At the BEEF-vdW level, In4STe5 (C2/m, No. 12) shows a density of states N(E) averaged over approximately EF ± 0.2 eV of 0.424 states/eV per atom. According to SCAN+rVV10, Zr4NiGa (P4/mcc, No. 124) (at 6 GPa) has a density of states N(E) averaged over approximately EF ± 0.4 eV of 1.125 states/eV per atom. According to optB86b-vdW, PuRu2Si2 (Fmmm, No. 69) (+3.6% biaxial strain in the (001) plane, other dimensions held) (remark: not the ground state) has a magnetic moment per atom of 0.00 Bohr magnetons per atom. According to DFT-r2SCAN, Y3IrZn2 (P4/mmm, No. 123) has a formation energy from the elements of -0.59 eV/atom. At the DFT-HSE06 level, LaAlF6 (Fm-3m, No. 225) (+2% uniaxial strain along [110], other dimensions held) shows an electron effective mass m* of 0.63 m₀. At the DFT-PBEsol level, FePt6Ni (P4/mmm, No. 123) (-2% biaxial strain in the (001) plane) shows a volume of 13.9 A^3/atom. According to DFT-PBEsol, MnCo7 (P-6m2, No. 187) (remark: doubtful) has a bulk modulus B0 of 227 GPa. At the DFT-PBEsol level, PdNi2Cu2In (P3m1, No. 156) shows a volume of 12.9 A^3/atom. At the DFT-HSE06 level, HfRhP (Pnma) (+3% biaxial strain in the (001) plane) shows a strain energy of 30.83 meV per atom and a half-trace of the in-plane stress tensor (compression negative) of 10.51 GPa. According to BLYP, HfCo4Ge6 (I-42m, No. 121) (remark: doubtful: the average over energy may be far from the value at the Fermi level itself, and can even change the other way) has a density of states N(E) averaged over approximately EF ± 0.4 eV of 0.519 states/eV per atom. According to MACE-MPA-0 (machine-learned potential), NaLu2NbO6 (R3, No. 146) (R3 order with 25% unlike pairs) has a volume of 13.2 A^3/atom. At the DFT-r2SCAN level, HfPd6Ag (Cmmm) (P4/mmm order) shows a volume of 15.7 A^3/atom. At the PET-OMAD-S (machine-learned potential) level, Zr8Zn4InGa3 (Immm) (-3% biaxial strain in the (010) plane) shows a strain energy of 11.35 meV per atom and a half-trace of the in-plane stress tensor (compression negative) of -3.698 GPa. According to DFT (LDA), SrCu (P63/mmc, No. 194) has a formation energy from the elements of -0.08 eV/atom. At the vdW-DF-cx level, an isolated sheet of SnMgSSe shows an electron effective mass m* of 0.21 m₀. According to PBEsol+DMFT, VPd4Au3 (Fmmm, No. 69) (-3% biaxial strain in the (001) plane, other dimensions held) has a highest long-lived on-site d-electron moment in the paramagnetic (PM) phase of 1.947 μ_B, a maximum instantaneous local moment of a d shell of 2.543 μ_B and a mass enhancement m*/m of 2.534. According to DFT-PBEsol, NbCo4Mo (C2/m) has a bulk modulus B0 of 241 GPa. At the DFT-r2SCAN level, InGa5P2As4 (Pm) shows an electron effective mass m* of 0.07 m₀. At the DFT-PBEsol level, Li2YScTe4 (P2/m, No. 10) shows an average distance from the Te site to its 6 nearest neighbors of 2.972 angstrom. According to DFT-PBE, Tb3Co2Ga5Si4 (Immm) has a lattice constant a of 3.973 angstrom, a b lattice parameter of 10.05 angstrom and a lattice parameter c of 11.86 angstrom. At the DFT-r2SCAN level, Co4ZnGa3 (P4/mmm, No. 123) shows a lattice constant a of 2.842 angstrom, a lattice parameter c of 11.35 angstrom, a density of 9.240 g/cc and an average nearest-neighbor distance of 2.441 angstrom. At the DFT-r2SCAN level, In6N3P2As (Pmm2, No. 25) shows a reflectance (589 nm) of 34.50 %, a refractive index at 589 nm of 3.516, an extinction coefficient at 589 nm of 1.038, a refractive index at 193 nm of 1.282 and an extinction coefficient at 193 nm of 1.999. According to DFT-PBEsol, BaCa3Ge4O12 (Pm, No. 6) has a shortest bond length from Ca to its first coordination sphere of 2.349 angstrom and a maximum distance from Ca to its first-shell neighbors of 2.625 angstrom. According to SevenNet-l3i5 (machine-learned potential), Na5InF8 (R-3m) has a volume of 15.5 A^3/atom.